First-principles data

r2SCAN+rVV10 gives NaAuI6 [P-1] a quadrupole coupling size (Au) of 133 MHz and a highest NQR line (Au) of 68.1 MHz.
r2SCAN meta-GGA predicts that tetragonal Ag6AuMg [P4/mmm] has a quadrupole coupling size (Au) of 58.9 MHz and a highest NQR line (Au) of 29.4 MHz.
r2SCAN meta-GGA predicts that orthorhombic ClCuHgSe [Pbam] has a quadrupole coupling size (Hg) of 500 MHz and a highest NQR line (Hg) of 250 MHz.
r2SCAN+rVV10 gives monoclinic Br4F2OsRb2 [C2/m] a quadrupole coupling size (Os) of 405 MHz and a highest NQR line (Os) of 202 MHz.
r2SCAN meta-GGA predicts that tetragonal Ir2RuW3 [P4/mmm] has a quadrupole coupling size (Ir) of 61.4 MHz and a highest NQR line (Ir) of 30.7 MHz.
r2SCAN meta-GGA gives tetragonal BaCa2InRh [P4/mmm] a quadrupole coupling size (Ca) of 5.16 MHz and a highest NQR line (Ca) of 1.10 MHz.
r2SCAN meta-GGA predicts that tetragonal CsIrO4 [I41/a] has a quadrupole coupling size (Ir) of 48.3 MHz and a highest NQR line (Ir) of 24.1 MHz.
r2SCAN meta-GGA predicts that MgHg(SO4)2 [C2/m] has a quadrupole coupling size (Hg) of 381 MHz, a highest NQR line (Hg) of 194 MHz and a field gradient's asymmetry (S) of 0.19.